compound, system, theory, remark, result
bare ruthenium(0001), "bis(ethylcyclopentadienyl)ruthenium adsorbed on a full inhibitor layer of (dimethylamino)dimethyl(octyl)silane (bound by SiMe2(nOct)(NMe2) → SiC12H28N* + ½ H2; 1.9 per nm²), slab cell with a surface area of 1.57 nm²", r2SCAN+rVV10, "the inhibitors move aside, over an unknown barrier", smallest adsorbate–inhibitor H–H separation 1.92 angstrom; Ru height of the precursor above the pristine layer's top heavy atom -1.4 angstrom; Bader charge of the adsorbate 0.01 e
bare copper(111), "bis(ethylcyclopentadienyl)ruthenium adsorbed on a full inhibitor layer of butanoic acid (bound by nPrCOOH → C4H7O2* + ½ H2; 6.1 per nm²), slab cell with a surface area of 1.48 nm²", r2SCAN+rVV10, -, smallest adsorbate–inhibitor H–H separation 2.31 angstrom; Ru height of the precursor above the pristine layer's top heavy atom 4.0 angstrom; Bader charge of the adsorbate 0.00 e
bare tungsten(110), "tetrakis(dimethylamido)hafnium adsorbed on a full inhibitor layer of butylsilane (bound by SiH3(nBu) → SiC4H11* + ½ H2; 4.7 per nm²), less one molecule per cell,, slab cell with a surface area of 1.48 nm²", r2SCAN+rVV10, the reference layer relaxed to a lower form, smallest adsorbate–inhibitor H–H separation 2.14 angstrom; Hf height of the precursor above the pristine layer's top heavy atom 1.6 angstrom; Bader charge of the adsorbate 0.01 e